{"compound": "copper dialuminide", "space_group": "I4/mcm, No. 140", "system": "unsupported 0.75-nm-thick nanosheet with (101) faces, made, conduction along [010] at 300 K, slab of 12 atomic layers cleaved to leave Al 0.34 Å above the underlying Cu plane on each face, ordered array of 4.3 Cl adatoms per nm² on the upper face", "method": "PBEsol on rescaled r2SCAN geometries", "remark": "not checked against measurements", "ballistic conductance normalised to width [G₀/nm]": 6.47, "ballistic conductance normalised to cross-sectional area [×10¹⁵ S/m²]": 0.668, "Sharvin conductance per unit area relative to the bulk value": 0.699, "electrical conductivity normalized to the bulk value for the same constant relaxation time": 0.364, "ballistic conductance ratio G/G_clean (same crystallographic direction)": 0.970}
{"compound": "clean (0001) surface of β-Si3N4", "system": "O atom (in C3H7O; bonded to C, and to Si of the surface) of reacted AlMe2(OiPr) (split into Al (on N), 2 × CH3 (on Si) and C3H7O (on Si)), surface coverage 0.67 nm⁻²", "method": "r2SCAN ΔSCF on r2SCAN+rVV10 geometries", "remark": "not checked against measurements; the surface is metastable, as it has a lower form; other products may be lower", "O 1s core-electron binding energy shift (ΔCEBE) from O bonded to both C and Al in an isolated (CH3)2AlOCH(CH3)2 molecule [eV]": 0.64, "initial-state part of the O 1s shift (relative to O bonded to C and Al in gaseous AlMe2(OiPr)) [eV]": 1.88, "final-state (screening) part of the O 1s shift (relative to O bonded to C and Al in gaseous AlMe2(OiPr)) [eV]": -1.24}
{"compound": "hafnium dioxide", "system": "O primary knock-on atom (PKA), monoclinic baddeleyite lattice (a < b < c, β = 99°), single 42.8 eV recoil of an atom with 4-fold Hf coordination, simulation box of 192 atoms at 0 K, initial velocity roughly 3° from [100] and 61° from the vector to a bonded neighbor, along a line passing 1.1 Å from the O atom 2.8 Å in front", "method": "r2SCAN molecular dynamics", "ΔE_pot at 2.48 fs (relative to the pristine crystal) [eV]": 1.47, "ΔE_pot at 3.97 fs (relative to the pristine crystal) [eV]": 3.41, "ΔE_pot at 5.49 fs (relative to the pristine crystal) [eV]": 6.16, "ΔE_pot at 8.14 fs (relative to the pristine crystal) [eV]": 11.30, "ΔE_pot at 12.19 fs (relative to the pristine crystal) [eV]": 13.95, "ΔE_pot at 18.66 fs (relative to the pristine crystal) [eV]": 16.92}
{"compound": "α-cristobalite SiO2(101) with 2.4 OSiMe3 and 2.4 OH per nm²", "system": "C atom (in a molecule with no bond to the surface; bonded to 3 H and Hf) of intact adsorbed Hf(MeCp)2Me(OMe), coverage 0.61 per nm²", "method": "r2SCAN ΔSCF on r2SCAN+rVV10 geometries", "remark": "its lab check passed, but had no case like this; one of several forms of this termination", "EB(C 1s) (adsorbate-free surface E_vac = 0, calibrated to one experimental line) [eV]": 287.47}
{"compound": "B2H6 adsorbed on NH2/NH3-terminated GaN(0001), 3 NH2 and 1 NH3 per 4 top Ga atoms", "system": "intact molecule, surface coverage 0.95 nm^-2", "method": "rev-vdW-DF2//r2SCAN+rVV10", "remark": "not checked against measurements; the slab has an unscreened polarization field", "adsorption energy (negative if bound) [eV]": -0.23}
{"compound": "clean (110) surface of GaAs following HCl adsorption to a coverage of 6.7 molecules/nm²", "system": "periodic surface cell, 1.35 nm² in area", "method": "r2SCAN+rVV10", "remark": "a rebuilt layer, which a real surface needn't reach; this method missed its lab check on level shifts", "vacuum level offset between the modified and unmodified surfaces (modified minus unmodified), referenced to the bulk-like region of the slab [eV]": -0.47}
{"compound": "bond-breaking step Si2H6* → SiH3SiH2* + H* on iodine-precovered molybdenum (321), 6.3 I nm⁻²", "system": "slab area 1.11 × 10⁻¹⁴ cm² per cell", "method": "harmonic transition-state theory on rev-vdW-DF2", "remark": "this method missed its lab check on clean surfaces' barriers; the layer rearranges into a higher form than its reference, and a lower one may exist; an adsorbate has partly split; the saddle is mainly another motion than the bond's breaking", "lg(k_rev/s⁻¹) at 300 °C, site-normalised, unit coverages": 4.8}
{"compound": "zinc(II) oxide", "system": "Cu–S complex (Cu_Zn–S_O), charge +1, spin 1, about Cs symmetry, nucleus: O with 4 Zn at 1.95 to 1.98 Å, 5.39 Å from the atom with the most spin", "method": "PBEsol on HSE06 geometries", "remark": "another electronic state than HSE06's", "¹⁷O A_iso [MHz]": -2.54, "anisotropic ¹⁷O hyperfine coupling constant b (A∥ = a + 2b) [MHz]": -1.86, "¹⁷O CQ [MHz]": -0.55, "spin density integrated over the atom's Voronoi cell [electrons]": 0.024}
{"compound": "the reaction CH3CH2OH* → CH2CH2OH* + H* on Ir(111) precovered with 7.8 CO per nm²", "system": "1.03 nm² cell", "method": "RPBE//rev-vdW-DF2", "remark": "the layer rearranges into a higher form than its reference, and a lower one may exist; the barrier may be too high, as the path starts above the reactants' lowest state", "ETS − E(separately adsorbed products) [eV]": 0.71}
{"compound": "pristine Nb(110)", "system": "ordered monolayer of the carboxylic acid C13H26O2 (R-COOH → RCOO* + ½ H2, R = dodecyl), 1-molecule cell, 4.34 molecules/nm²", "method": "rev-vdW-DF2", "remark": "this kind of calculation missed its lab check; such changes were mostly too negative; a carboxylate has bent over, and binds through its carbon too", "ΔWF upon coating [eV]": -1.23}
{"compound": "amorphous indium gallium oxide with an atomic In:Ga ratio of 1:1", "system": "In atom (bonded to 6 O; 2.86 Å from the defect) at an O vacancy holding two H (charge +2; as one H on metal and a hydroxyl; the missing O was bonded to 2 In and 2 Ga; nearest metals Ga at 2.0 Å, In at 2.3 Å, Ga at 2.3 Å, In at 3.0 Å and In at 3.3 Å)", "method": "HSE06 on r2SCAN geometries", "remark": "such values missed their lab check, which had only other elements; a learned potential made the glass", "C_Q(¹¹⁵In) [MHz]": 113}
{"compound": "layered hexagonal (held flat) Al0.75Sc0.25N with C on 4.17% of the anion sites and O on 4.17% of the anion sites", "system": "unstressed, disorder represented by a single Al36Sc12C2N44O2 quasirandom cell", "method": "DFT (r2SCAN)", "remark": "not checked against measurements", "a-axis lattice constant [Å]": 3.388, "cell parameter c [Å]": 4.307}
{"compound": "polar orthorhombic (Pca21) Hf0.25Zr0.75O2 with Mg on 6.25% of the cation sites and compensating vacancies on 3.12% of the O sites", "system": "stress-free, one quasi-random Zr23Hf7Mg2O62 cell, single domain, axis 1 the long one and 3 along the polarization as counted from fluorite", "method": "DFT (r2SCAN)", "remark": "not checked against measurements", "stiffness matrix element C44 [GPa]": 73, "stiffness matrix element C55 [GPa]": 71, "stiffness matrix element C66 [GPa]": 98}
{"compound": "zinc-blende GaP", "space_group": "F-43m", "system": "As on Ga's site, charge -1, spin 1/2, about C3v symmetry, nucleus: As with 3 P at 2.40 to 2.42 Å, part of the defect and with the most spin", "method": "DD-PBE0 on HSE06 geometries", "remark": "a mean over unlike nuclei or directions; the isotropic part lacks core polarization", "Fermi contact hyperfine constant of ⁷⁵As [MHz]": 1429, "axial component T of the As-75 hyperfine tensor (A∥ = a_iso + 2T) [MHz]": 105}
{"compound": "amorphous Ga-Zn oxide (Ga:Zn = 1:1)", "system": "O atom (bonded to 2 Ga and 1 Zn; 2.82 Å from the defect) at interstitial H (charge +1; as a hydroxyl; nearest metals Ga at 2.4 Å, Zn at 2.6 Å, Zn at 2.9 Å, Ga at 3.2 Å and Zn at 3.2 Å)", "method": "DFT (r2SCAN)", "remark": "such values missed their lab check; a learned potential made the glass; includes a lasting rearrangement of the glass", "¹⁷O QCC (C_Q) [MHz]": 5.52, "asymmetry parameter of the nuclear quadrupole interaction": 0.39}
{"compound": "amorphous In-Ga-Zn oxide (In:Ga:Zn = 3:1:1)", "system": "Ga atom (neighbours O at 1.83, 1.84, 1.92 and 2.01 Å; H at 1.79 Å; nearest metal Ga at 2.99 Å; 1.79 Å from the defect) at an O vacancy with one H 2.1 Å away (charge -1; as H on metal; the missing O was bonded to 1 In and 3 Zn; the metals nearest to the vacant site are Zn at 1.6 Å, Zn at 1.9 Å, In at 2.0 Å, Zn at 2.7 Å and Zn at 3.3 Å)", "method": "LAK ΔSCF on r2SCAN geometries", "remark": "not checked against measurements; a learned potential made the glass; it may ionize in a larger cell; metals trap two of the electrons, and in HSE06 such forms are almost never as stable as charge +1; without the cell's charged background, about 0.2 eV higher per unit of positive charge", "Ga 2p core-level shift (CLS) from the mean Ga binding energy in the pristine film [eV]": -0.30}
{"compound": "the reaction SiH2I2* → SiHI2* + H* on Si-terminated CoSi2(111) precovered with 3.4 acac per nm²", "system": "1.49 nm² cell, acac: acetylacetonate", "method": "RPBE//rev-vdW-DF2", "remark": "the layer has a lower arrangement that the search missed; the surface itself rearranges; counts from the reactant's rearranged layer; the top may be too high, as its layer is in a higher form than the reactant's", "apparent activation energy relative to the gas-phase reactant [eV]": 2.38}
{"compound": "Al/H co-substituted polar orthorhombic HfO2, Al at 3.12% of the cation sublattice and H at 1.56% of the anion sublattice", "system": "unstressed, disorder represented by a single Hf31AlO63H quasirandom cell", "method": "hybrid DFT (HSE06)", "remark": "not checked against measurements", "bulk modulus K (VRH) [GPa]": 210, "GH [GPa]": 113}
{"compound": "bixbyite In2O3", "space_group": "Ia-3", "system": "Mo on In's site next to interstitial O, charge +1, C1 symmetry, local vibrational mode: the 2nd highest of 6", "method": "DFT (r2SCAN)", "remark": "its lab check passed, but had no case like this", "harmonic vibrational frequency [cm^-1]": 719, "harmonic wavenumber after ¹⁶O → ¹⁸O isotopic substitution of the defect's oxygen [cm^-1]": 712, "ω_harm (¹⁶O → ¹⁸O at an O 2.40 Å from the defect O) [cm^-1]": 703}
{"compound": "CHCCHCC on Al/Co-terminated CoAl(110) with 5.5 preadsorbed AlCl per nm²", "system": "slab area 0.91 × 10⁻¹⁴ cm² per cell", "method": "r2SCAN+rVV10//rev-vdW-DF2", "remark": "the same calculation in rev-vdW-DF2 missed its lab check on clean surfaces; the energy of spin polarization is rev-vdW-DF2's; an adsorbed state may be short-lived; the slab's lower magnetic state isn't used", "formation energy referenced to gas-phase CH4 and H2 [eV]": 8.21, "coverage-induced change in adsorption energy from the clean surface (positive if weaker) [eV]": 1.77}
{"compound": "ligand-exchange pathway from RuHCl3 + AlH3 to RuH2Cl2 + AlH2Cl in the gas phase", "method": "ωB97X-D3(BJ)", "r(Al-H) for the reacting bond of reactant 2 [Å]": 1.59, "Mayer bond index for the Al-H bond that reacts in the second reactant": 0.95, "Hirshfeld partial charge on the Al atom of the second reactant [e]": 0.49}
{"compound": "first transition structure for aqueous OH⁻ scission of the Si-Si bond of the silicon cluster model Si(SiH3)2(OH)-SiH3", "system": "no further explicit waters, etchant at 1 mol/L, associative path; at this point: Si-O forms and H transfer", "method": "ωB97M-V/SMD//B3LYP-D4", "WBI(Si–Si_leaving)": 0.94, "intrinsic atomic orbital partial charge on the central silicon atom [e]": 0.60, "leaving Si atom charge (IAO) [e]": 0.34, "forming-bond Si–O Wiberg index": 0.15}
{"compound": "zinc telluride", "system": "Sb at the Zn position (Sb_Zn), lowest-energy structure taken separately for each charge", "method": "hybrid DFT (HSE06)", "remark": "not checked against measurements", "relaxation volume in charge state 0 [Å³]": 23.6, "formation energy sensitivity to equibiaxial tensile strain in the (001) plane for the defect with charge 0, ∂E_form/∂ε [meV/%]": -65, "strain sensitivity of the defect formation energy under [110] uniaxial tensile stress, signed minimum over orientations (q = 0) [meV/%]": -42, "strain derivative of the defect formation energy for uniaxial stress along [110] (tensile strain positive), charge state 0, maximum over defect orientations [meV/%]": -22}
{"compound": "step SiH4* + Cl* -> SiH3* + HCl* on Si-terminated tetragonal WSi2(112) at 8.0 Cl per nm² precoverage", "system": "slab area 1.24 × 10⁻¹⁴ cm² per cell", "method": "optB88-vdW//rev-vdW-DF2", "remark": "the same calculation in rev-vdW-DF2 missed its lab check on clean surfaces' barriers; the layer has a lower arrangement that the search missed; the barrier may be too high, as the path starts above the reactants' lowest state; the surface itself rearranges; the layer rearranges into a higher form than its reference, and a lower one may exist; may include a further rebuilding of the surface", "coverage-induced shift of the transition-state energy from its clean-surface value, both relative to the gas phase [eV]": 1.47}